DFT results

## Mo3Se4 (R-3), (2-1-13)-oriented surface
r2SCAN results
γ_surf: 0.4 J m⁻²